[r²SCAN] breyite (calcium metasilicate) (P-1, #2): electron-phonon contribution to the band gap temperature coefficient at 300 K (fixed lattice) = -1.14 meV/K, explicit (electron-phonon) part of the zero-point shift of Eg = -743 meV, phonon-induced band gap shift at 300 K (fixed lattice, including zero-point motion) = -933 meV
[r²SCAN] M'-type europium orthotantalate, for T = 600 K: median free path ℓ of the phonons that carry heat = 14 nm, median vg (heat carriers) = 2.7 km/s, τ_median of heat-conducting phonons = 4.7 ps